Calculations on ThTaN₃ in Pnma (gap: HSE06, wavelength: 589, thickness: 500) with DFT (r2SCAN) yield a calculated Kane energy at the minimum direct band gap of 0.87 eV. With r²SCAN+rVV10, we obtain for Mg₂₄Zn₇MoTe₃₂ in P-42m an incompressibility of 41 GPa. Calculations on Sc₆Zr₂N(010) in C2/c with DFT (r2SCAN) (remark: on (010), with the saddle 0.94 eV below the gas) yield a dissociative adsorption barrier of gas-phase H₂O (r2SCAN) of 0.00 eV. Calculations on NiGa₂Se₄ in P-3m1 with DFT (r2SCAN) yield a heat of formation of -0.62 eV atom⁻¹. With DFT (r2SCAN), we obtain for Sr2PtGa3 in P-6m2 a heat of formation of -0.74 eV atom⁻¹. With DFT (r2SCAN), we obtain for Hf₂Be₂Ga(111) in P4/mbm an electron work function of 4.10 eV. With DFT (r2SCAN), we obtain for a neutral Ba vacancy in Ba2P2TeO9 in P-1 (Ba-rich) a ΔEf of 9.88 eV. With DFT (r2SCAN), we obtain for Y₃AgS in Pnma an incompressibility of 69 GPa.